{"formula": "ordered PbZr0.5Ti0.5O3", "sg": "#160", "case": "point defect Cu_Pb, 3a site, CN = 9 (O), d_avg = 2.77 Å", "xc": "HSE06", "remark": "this charge state isn't settled", "minimum Cu–O interatomic distance in charge state -3 [Å]": 2.15, "Cu dopant offset from the lattice site at q = -3 [Å]": 1.24}
{"formula": "O vacancy near an interface of the Hf0.5Zr0.5O2/SiO2/Si(001) stack", "case": "2.8 Å into the amorphous Hf0.5Zr0.5O2 from interface 3, the second interface of SiO2 with Hf0.5Zr0.5O2, at a site bonded to 1 Hf + 3 Zr", "xc": "HSE06", "remark": "one site in one model; the defect moves or rebonds away from this site", "net spin moment, q = +2 [μB]": 0.00, "shortest Hf-Zr distance across the vacancy in charge state +2 [Å]": 3.36}
{"formula": "methylated a-SiO2 slab modeling SiOCH, bearing 2.8 Si-CH3 groups and 1.4 OH groups per nm²", "case": "(1,3-cyclohexadiene)(p-cymene)ruthenium adsorbed on a full inhibitor layer of bis(dimethylamino)dimethylsilane (bound by SiMe2(NMe2)2 + H* → SiC4H12N* + C2H7N; 0.7 per nm²), in-plane cell area 1.45 nm²", "xc": "transition-state theory on r2SCAN+rVV10", "remark": "not checked against measurements; one patch of a glass that a learned potential made; the slab may have a lower form; with estimated vibrations", "Arrhenius activation energy E_a,des for desorption of the intact molecule, T = 250 °C [eV]": 0.72, "log10 of the prefactor of molecular desorption in s⁻¹ at 250 °C": 18.9, "log10 of the rate coefficient for molecular desorption in s⁻¹ at 150 °C": 10.3, "log10 of the rate coefficient for molecular desorption in s⁻¹ at 250 °C": 12.0, "log10 of the rate coefficient for molecular desorption in s⁻¹ at 350 °C": 13.1}
{"formula": "pair of neutral N and Ir atoms in vacuum", "case": "lowest-lying state found, central collision (b = 0), energy in the centre-of-mass frame", "xc": "scalar-relativistic CCSD(T)", "remark": "not checked against measurements; lacks spin-orbit coupling, which matters here", "internuclear separation at closest approach for E = 1 eV [Å]": 1.278, "internuclear separation at closest approach for E = 3 eV [Å]": 1.246, "internuclear separation at closest approach for E = 10 eV [Å]": 1.165, "internuclear separation at closest approach for E = 30 eV [Å]": 1.036, "internuclear separation at closest approach for E = 100 eV [Å]": 0.849}
{"formula": "low-density amorphous InGaZnO4 (5.24 g/cm³)", "case": "Zn atom (bonded to 4 O; 3.90 Å from the defect) at an O vacancy holding two H (charge 0; as two H on metals; the missing O was bonded to 2 In and 2 Zn; nearest metals Zn at 2.1 Å, In at 2.2 Å, Zn at 2.6 Å, In at 3.2 Å and Ga at 3.4 Å)", "xc": "LAK on r2SCAN geometries", "remark": "such values missed their lab check; a learned potential made the glass; includes a lasting rearrangement of the glass", "⁶⁷Zn C_Q [MHz]": -33.3}
{"formula": "the reaction Ni(acac)2(g) + 2/3 Si3H8(g) → NiSi2(s) + 3 C2H2(g) + 4 CO(g) + 20/3 H2(g)", "case": "acac: acetylacetonate", "xc": "ωB97M-V with measured sublimation enthalpies and rev-vdW-DF2's formation energy of the solid", "remark": "this method missed its lab check", "reaction enthalpy at 298 K [eV]": 8.94}
{"formula": "clean Cu(111) surface", "case": "tetrakis(tert-butoxo)hafnium adsorbed on a full inhibitor layer of 3-hexyne (bound by hexyne → C6H9* + ½ H2; 2.7 per nm²), less one molecule per cell,, A = 1.48 nm², P = 10 Pa", "xc": "transition-state theory on rev-vdW-DF2//r2SCAN+rVV10", "remark": "not checked against measurements; with estimated vibrations", "log10(θ) at adsorption-desorption equilibrium for the intact molecule, 250 °C, reactions ignored": -9.5}
{"formula": "HCl adsorbed on bare β-Mo2N(001)", "case": "coverage 0.69 per nm², intact", "xc": "r2SCAN+rVV10", "remark": "the surface is metastable, as it has a lower form; at best metastable, as a reacted form is lower in r2SCAN+rVV10", "shortest bond length between an Cl atom of the adsorbate and an Mo atom of the surface [Å]": 2.72, "largest-magnitude change in Cl-H bond length on adsorption (signed) [Å]": 0.018}
{"formula": "W(NtBu)2(NMe2)2 adsorbed on Si(100)-(2×1), with one H on each dimer atom", "case": "coverage 0.42 per nm², intact", "xc": "r2SCAN+rVV10", "Q_Bader(adsorbate), net [e]": -0.01, "vacuum energy level shift on adsorption [eV]": -0.03}
{"formula": "amorphous indium-gallium oxide (1:1 In:Ga)", "case": "In atom (bonded to 5 O; 2.86 Å from the defect) at interstitial H (charge +1; as a hydroxyl; nearest metals Ga at 2.4 Å, In at 2.7 Å, Ga at 2.8 Å, In at 2.9 Å and In at 3.1 Å)", "xc": "HSE06 on r2SCAN geometries", "remark": "such values missed their lab check, which had only other elements; a learned potential made the glass; includes a lasting rearrangement of the glass", "¹¹⁵In quadrupolar coupling constant C_Q [MHz]": 323}
{"formula": "amorphous In_3Sn_1Zn_2O_x", "xc": "DD-RSH-CAM (Thomas-Fermi range)", "remark": "a learned potential made the glass; not checked against measurements; this method's gaps are too wide, to judge by measurements on In-Ga-Zn oxides; larger cells give narrower gaps", "calculated band gap including tail states [eV]": 3.58}
{"formula": "a single Mo adatom on Mo(110) with In in a quarter of its top layer", "xc": "transition-state theory on RPBE with r2SCAN+rVV10's prefactor", "remark": "not checked against measurements; the added element's arrangement is assumed; the prefactor is assumed, and may be tenfold off", "site-exchange rate per path with a top-layer atom, 25 °C [s⁻¹]": 5.2e-20, "site-exchange rate per path with a top-layer atom, 100 °C [s⁻¹]": 1.7e-13, "site-exchange rate per path with a top-layer atom, 250 °C [s⁻¹]": 4.8e-06, "site-exchange rate per path with a top-layer atom, 400 °C [s⁻¹]": 0.064}
{"formula": "Cl substituting for Si at the metastable form of the coincidence interface of tetragonal MoSi2(110) with O-terminated α-quartz SiO2(0001)", "case": "energetically preferred site, 1.59 nm² of interface per solute atom, 9:7 surface cells matched at 19°, mismatch strain of 4.4% and 4% taken up by SiO2", "xc": "r²SCAN", "remark": "an idealized interface, with no sites tried inside the SiO2; the partner has distorted; the clean interface may be only metastable; the host has moments that may be an artifact", "nearest Si neighbor distance of the Cl solute [Å]": 2.29, "nearest Mo neighbor distance of the Cl solute [Å]": 2.49, "nearest O neighbor distance of the Cl solute [Å]": 2.80, "Bader partial charge of the Cl impurity atom [e]": -0.73, "site volume of the Cl solute from Voronoi tessellation [Å³]": 20.9}
{"formula": "Co(CH3C(O)CHC(CH2)O)(acac) adsorbed on Al/Co-terminated CoAl(110)", "case": "acac: acetylacetonate", "xc": "RPBE//rev-vdW-DF2", "remark": "the same calculation in rev-vdW-DF2 missed its lab check; the program warned about an electronic state", "formation energy taking Co(s), CH4(g), H2O(g) and H2(g) as the reference states [eV]": 13.26}
{"formula": "Y-doped wurtzite Al0.67Sc0.33N with Y on 4.17% of cation sites", "case": "cell and ions relaxed to zero stress, single Al30Sc16Y2N48 SQS cell", "xc": "LDA", "longitudinal wave velocity along the c axis at constant electric displacement [km/s]": 8.24}
{"formula": "tetragonal (P42/nmc) ZrO2 with Ba on 6.25% of the cation sites and compensating vacancies on 3.12% of the O sites", "case": "clamped to the polar phase's (111) plane at -2% biaxial strain, in its own lowest orientation, one quasi-random Zr30Ba2O62 cell", "xc": "PBEsol", "remark": "not checked against measurements; the tetragonal cell is distorted, and is tetragonal only on average", "pseudocubic lattice parameter, shortest axis [Å]": 5.095, "intermediate pseudocubic lattice parameter [Å]": 5.137, "maximum pseudocubic lattice parameter [Å]": 5.191}
{"formula": "SiH(OH)-Si + HO2⁻ reaction (aqueous Si-Si oxidation, Si(100) modeled as an edge of the H-terminated Si10 cage)", "case": "stepwise oxidation mechanism, 3 additional explicit waters, etchant concentration 1 mol/L", "xc": "PBE0-D3(BJ)/SMD//B3LYP-D4", "remark": "this method missed its lab check", "free energy of the pre-reaction complex with respect to the isolated reactants at 25 °C [kJ mol⁻¹]": -20.5, "G_rel of the 1st TS (forming Si–O bond, 25 °C, zero at separated reactants) [kJ mol⁻¹]": 24.4, "ΔG(separated reactants → intermediate adduct) at 25 °C [kJ mol⁻¹]": 5.4, "ΔG(25 °C) for separated reactants → TS2 (Si–Si and O–O cleavage with Si–O formation and H transfer) [kJ mol⁻¹]": 4.7, "product-complex free energy at 25 °C, referenced to the free reactants [kJ mol⁻¹]": -490.1}
{"formula": "HfO2", "sg": "#29", "case": "point defect C_O, charge -1, spin 1/2, on the O site with 4 Hf at a mean 2.18 Å, about C1 symmetry, nucleus: O with 3 Hf at 2.09 to 2.12 Å, 4.26 Å from the atom with the most spin", "xc": "HSE06", "remark": "the electron may be partly the host's own", "principal component of A(¹⁷O) with the smallest absolute value [MHz]": -7.20, "intermediate-magnitude principal value of the ¹⁷O hyperfine tensor [MHz]": -7.26, "largest-magnitude principal value of the ¹⁷O hyperfine tensor [MHz]": -15.2, "core spin-polarisation contribution to A_iso(¹⁷O) [MHz]": 2.08}
{"formula": "amorphous In2O3", "case": "In atom (bonded to 5 O; 3.33 Å from the defect) at an O vacancy holding two H (charge 0; as two H on metals; the missing O was bonded to 4 In; nearest metals In at 2.1 Å, In at 2.4 Å, In at 2.7 Å, In at 2.8 Å and In at 3.5 Å)", "xc": "r²SCAN", "remark": "such values missed their lab check, which had only other elements; a learned potential made the glass; includes a lasting rearrangement of the glass", "¹¹⁵In quadrupolar coupling constant C_Q [MHz]": -277, "η (EFG)": 0.61}
{"formula": "Sc_Al–O_N pair at the 180° (21-30) domain wall in wurtzite AlN", "case": "stepped IDB* (a kink each 2½ cells), propagating through movement of those kinks, net defect charge +1, defect coordinates (0.333, 0.667, 0) and (0.667, 0.333, 0) referred to the cell of the nonpolar parent phase, one defect in each 82 Å² of wall", "xc": "LDA on r2SCAN+rVV10 geometries", "remark": "not checked against measurements; uncorrected for its images' field, which can attract the wall", "energy barrier for the DW to step through the point defect, easy direction of motion [eV]": 0.376, "E_a for the wall step through the defect, harder direction [eV]": 0.377, "ΔE_barrier for the DW to pass the defect, overall, easier direction [eV]": 1.259, "overall energy barrier for the domain wall to pass the defect, harder direction [eV]": 1.268}
{"formula": "diamond (C)", "case": "point defect Fe_i, q = -1, spin S = 1/2", "xc": "HSE06 (partly with r2SCAN force constants) + T-matrix", "remark": "not checked against measurements; leaves out scattering by the defect's spin or reorientation; rough, as its spin state depends on the k-points", "ν_res for phonon scattering [THz]": 4.1}
{"formula": "Sn on Ge's site in free-standing monolayer GeSe (puckered)", "xc": "HSE06", "remark": "the defect holds the carrier little better than the perfect sheet does; an unsure charge correction; such values missed their lab check", "(2-/0) level relative to the valence band maximum [eV]": 2.22, "(2-/0) level's depth below the conduction band minimum [eV]": -0.32, "vacuum-referenced (0/-2) charge transition level [eV]": -2.89}
{"formula": "amorphous gallium-zinc oxide (1:1 Ga:Zn)", "case": "Ga atom (bonded to 5 O at 1.88 to 2.09 Å), melt-quench model no. 1, without defects", "xc": "r2SCAN with semicore states", "remark": "such values missed their lab check; a learned potential made the glass", "⁷¹Ga quadrupole coupling C_Q (eQV_zz/h) [MHz]": -24.2}
{"formula": "the reaction CH2N* → HCN* + H* on Si-terminated tetragonal MoSi2(112)", "xc": "harmonic transition-state theory on r2SCAN+rVV10//rev-vdW-DF2", "remark": "the same calculation in rev-vdW-DF2 missed its lab check on barriers; the barrier may be too low, as DFT didn't follow the whole path", "log10 of the forward rate constant in s⁻¹ at 200 °C": 0.2, "log10 of the forward rate constant in s⁻¹ at 300 °C": 2.5, "log10 of the forward rate constant in s⁻¹ at 400 °C": 4.1}